Simulation summary

* gas-phase protolysis Ru(CH3)Cp(CO)2 + HI → RuCpI(CO)2 + CH4: ωB97X-D3(BJ) Δ_rS(298 K, 1 bar) -6.8 J/(mol K), reaction zero-point energy change ΔE_ZPE 8.7 kJ/mol
* gas-phase abstraction Ru(dmpd)2 + CH3 → Ru(CH3C(CH2)CHC(CH2)CH2)(dmpd) + CH4, dmpd: 2,4-dimethylpentadienyl: ωB97X-D3(BJ) Δ_rS(298 K, 1 bar) 8.5 J/(mol K), reaction zero-point energy change ΔE_ZPE 3.4 kJ/mol
* gas-phase reaction RuO4 + B(OH)(OSiH3)2 → RuO3(OB(OSiH3)2)(OH), second reactant: a molecular model of boron's hydroxyl; surface modeled: silica: ωB97X-D3(BJ) (remark: a species has a lower, rearranged form) Δ_rS(298 K, 1 bar) -156.9 J/(mol K), reaction zero-point energy change ΔE_ZPE 3.9 kJ/mol
* the gas-phase oxidative addition Ru(cymene) + SiH2Cl2 → RuH(SiHCl2)(cymene), cymene: p-cymene: ωB97X-D3(BJ) (ωB97X-V for some structures) Δ_rS(298 K, 1 bar) -201.7 J/(mol K), reaction zero-point energy change ΔE_ZPE 9.4 kJ/mol
* reaction of MoOCl₄ with HI to form MoOCl₃I and HCl in the gas phase: ωB97X-D3(BJ) Δ_rS(298 K, 1 bar) 12.0 J/(mol K), reaction zero-point energy change ΔE_ZPE 1.6 kJ/mol
* the gas-phase ligand exchange WOCl4 + Zn(C2H5)2 → WO(C2H5)Cl3 + Zn(C2H5)Cl: ωB97X-D3(BJ) Δ_rS(298 K, 1 bar) -0.4 J/(mol K), reaction zero-point energy change ΔE_ZPE 3.7 kJ/mol
* gas-phase oxidative addition Ru(PhEt) + HCl → RuH(PhEt)Cl, PhEt: ethylbenzene: ωB97X-D3(BJ) (ωB97X-V for some structures) Δ_rS(298 K, 1 bar) -156.4 J/(mol K), reaction zero-point energy change ΔE_ZPE 13.2 kJ/mol
* gas-phase reaction Mo(CO)5 + Si(NH2)4 → MoH(NHSi(NH2)3)(CO)5, second reactant: a molecular model of an amino group; surface modeled: silicon nitride: ωB97X-D3(BJ) (remark: the pair has a much lower bound form, so the molecule may stay on the site instead; the product's new H bridges the metal and a ligand's carbon) Δ_rS(298 K, 1 bar) -163.1 J/(mol K), reaction zero-point energy change ΔE_ZPE -6.6 kJ/mol
* vapor-phase conversion of TaBr₅ and Si₂H₆ into TaHBr₄ and SiH₃SiH₂Br by exchange of ligands: ωB97X-D3(BJ) Δ_rS(298 K, 1 bar) 29.7 J/(mol K), reaction zero-point energy change ΔE_ZPE 2.5 kJ/mol
* formation of RhH₃(CO)₃ from RhH(CO)₃ and H₂ by gas-phase oxidative addition: ωB97X-D3(BJ) Δ_rS(298 K, 1 bar) -129.2 J/(mol K), reaction zero-point energy change ΔE_ZPE 18.9 kJ/mol
* vapor-phase conversion of SiBr₄ and SiH₃N(CH₃)₂ into SiBr₃N(CH₃)₂ and SiH₃Br by exchange of ligands: ωB97X-D3(BJ) Δ_rS(298 K, 1 bar) 10.8 J/(mol K), reaction zero-point energy change ΔE_ZPE 1.3 kJ/mol
* gas-phase reaction HF + Si(OCH3)(OSiH3)3 → CH3OH + SiF(OSiH3)3, second reactant: a molecular model of a methoxy group; surface modeled: silica: ωB97X-D3(BJ) Δ_rS(298 K, 1 bar) 7.1 J/(mol K), reaction zero-point energy change ΔE_ZPE 6.3 kJ/mol
* gas-phase reaction CH3CH2SH + Si(O)(OSiH3)3 → CH2CH2SH + Si(OH)(OSiH3)3, second reactant: a molecular model of a non-bridging oxygen, which is an Si-O radical; surface modeled: silica: ωB97X-D3(BJ) Δ_rS(298 K, 1 bar) -0.5 J/(mol K), reaction zero-point energy change ΔE_ZPE -7.5 kJ/mol
* gas-phase ligand exchange MoCp2Cl2 + AlH3 → MoHCp2Cl + AlH2Cl: ωB97X-D3(BJ) Δ_rS(298 K, 1 bar) 4.5 J/(mol K), reaction zero-point energy change ΔE_ZPE 6.5 kJ/mol
* silyl-transfer reaction SiH₂Cl₂ + SiH₄ → SiH₃SiHCl₂ + H₂ in the gas phase: ωB97X-D3(BJ) Δ_rS(298 K, 1 bar) -8.5 J/(mol K), reaction zero-point energy change ΔE_ZPE -11.7 kJ/mol
* reaction of AlCl₃ with H₂O₂ to form Al(OOH)Cl₂ and HCl in the gas phase: ωB97X-D3(BJ) Δ_rS(298 K, 1 bar) -11.1 J/(mol K), reaction zero-point energy change ΔE_ZPE -8.8 kJ/mol